Computed values

Compound & System & Functional & Remark & per-cell infrared absorption intensity summed over x and y in the surface plane [km/mol] \\
\hline
amorphous SiO2 with a surface OH density of 4.1 nm⁻² & band of the symmetric N-C stretch of CH3 bonded to N (one mode per cell) at the reacting site before the step O-H* + (O)2Hf(C5H5)(NMe2)* → (O)3Hf(C5H5)* + HNMe2 (earlier: HfCp(NMe2)3 binds at O-H and loses NMe2 as HNMe2, then the grafted group loses NMe2 as HNMe2 to another O-H), 1.5 nm² cell & GGA-PBEsol & not checked against measurements; one small patch, and a learned potential made the glass; rough, from few k-points & 230 \\